CuAg2NTe4 [I-42m] by LDA → density of states within about 0.4 eV of the Fermi level 0.637 states/eV per atom
Kr (krypton) [Fm-3m], under 4.5 GPa pressure by LDA → volume 29 Å³/atom